First-principles data

Q: What does DFT (PBEsol) give for FeMnBa$_{2}$O$_{6}$ [P4/mmm, no. 123] (-1.6% uniaxial strain along [100])?
A: The unit-cell parameter c is 7.848 Å, the calculated density is 6.773 g cm⁻³, the average nearest-neighbour interatomic distance is 2.099 Å, the min. O–1NN distance is 1.919 Å, the longest O–X distance (X = first-shell neighbor) is 1.966 Å and the mean lateral strain ε$_{lat}$ is 0.516 %.